Calculated properties

According to harmonic transition-state theory on r2SCAN+rVV10//rev-vdW-DF2, bond scission in CH3CCHCCH3* forming CH3CCHCCH2* + H* on Al-terminated θ-CuAl2(001) after preadsorption of 10.9 O atoms nm⁻² (slab cell with a surface area of 1.46 nm²) (remark: the same calculation in rev-vdW-DF2 missed its lab check on clean surfaces' barriers; the surface itself rearranges; the layer has a lower arrangement that the search missed; the barrier may be too high, as the path starts above the reactants' lowest state; the layer rearranges into a higher form than its reference, and a lower one may exist; may include a further rebuilding of the surface) has a log10(k1/s⁻¹), forward step, T = 200 °C of -4.7, a log10(k1/s⁻¹), forward step, T = 300 °C of -1.7 and a log10(k1/s⁻¹), forward step, T = 400 °C of 0.4.

According to r2SCAN, orthorhombic Mg5In2 (space group Ibam, no. 72) (DFT-r2SCAN optimised structure, c0 < a0 < b0) has an areal ballistic conductance for transport normal to the (111) plane of 0.470 ×10¹⁵ S/m².